Simulation summary

We ran PET-MAD-S 1.6 (machine-learned potential) on rhombohedral Mg2Zn5O7 in #160 and found that its elastic stiffness c44 is 36.36 GPa, its VRH Poisson's ratio is 0.361, its polycrystalline longitudinal sound velocity is 6.341 km/s, its shear sound speed (polycrystalline) is 2.953 km/s and its elastic Debye temperature θD is 434.9 K.
We ran LDA on tetragonal RuTiAl in #107 and found that its total magnetic moment per atom is 0.0 μB/atom.